First-principles data

crystal	symmetry	case	functional	result
CaAuAgIn	F-43m	neutral Ag-on-In antisite, 32-atom cell	optPBE-vdW	DOS near EF (about ±0.4 eV) 0.388 states/eV per atom
Hf4SnS7Se3	P3m1	Zr substituting for Hf (site 3 of 4), 1 in 12	r²SCAN+D3(BJ)	a-axis lattice constant 3.678 angstrom; c 29.97 angstrom; avg. dopant–NN distance (6 neighbors) 2.571 angstrom; relative variation of the volume per atom 0.099 %